First-principles data

r²SCAN+rVV10 gives C13H13CuN3O3 (P21) an E_form of -0.2 eV per atom.
DFT-r2SCAN predicts that tetragonal Rh-V-In compound Rh2VIn (P4/mmm) has a V_zz at the In nucleus of -6.31 ×10²¹ V/m², a η of the EFG at In of 0.14, a magnitude of C_Q(In) of 118 MHz and a highest NQR transition frequency for In of 19.6 MHz.
DFT-r2SCAN predicts that orthorhombic La-Ag-Au compound La2AgAu (Pmn2_1) has a Drude plasma energy ħΩ_p of 2.42 eV, a square root of the mean-square Fermi velocity of 3.29 ×10⁵ m/s, a ρ_0λ product of 30.7 ×10⁻¹⁶ Ω m², a lowest Drude plasma frequency of 2.23 eV, a maximum Drude plasma frequency of 2.57 eV and a resistivity × MFP along the best axis of 28.1 ×10⁻¹⁶ Ω m².
r²SCAN+rVV10 shifted to the HSE06 gap gives Cs2SnP2 (Ibam) a static refractive index n(0) of 2.41, an ε_∞ of 5.83, a real refractive index (589 nm) of 2.68, a long-wavelength birefringence of 0.267, a Δn(589 nm) of 0.353 and a threshold energy for direct absorption of 1 per micrometer of 2.45 eV.
r²SCAN+rVV10 gives C12H10CuN4O11 (P-1) a minimum O–H interatomic distance of 0.98 Å, a minimum C–H interatomic distance of 1.08 Å, a minimum C–O interatomic distance of 1.22 Å, a minimum O–N interatomic distance of 1.23 Å, a minimum C–N interatomic distance of 1.33 Å and a d_NN(C–C) of 1.39 Å.
DFT-HSE06 gives trigonal TbErCu2O4 (terbium erbium copper oxide) (P-3m1) (remark: 4f levels left out) a computed smallest direct gap of 4.04 eV.
DFT-r2SCAN gives tetragonal CaMnRhGe2 (calcium manganese rhodium germanide) (I-4m2) an average net Bader charge per Ca atom of 1.40 e, an average net Bader charge per Mn atom of 0.59 e, an average net Bader charge per Rh atom of -0.80 e and an average net Bader charge per Ge atom of -0.60 e.
DFT-r2SCAN gives tetragonal La-Pd-Cu-Al compound La2PdCu3Al4 (P-4m2) a Drude plasma energy ħΩ_p of 4.35 eV, a square root of the mean-square Fermi velocity of 4.37 ×10⁵ m/s, a ρ_0λ product of 12.3 ×10⁻¹⁶ Ω m², a lowest Drude plasma frequency of 3.49 eV, a maximum Drude plasma frequency of 4.73 eV and a resistivity × MFP along the best axis of 10.4 ×10⁻¹⁶ Ω m².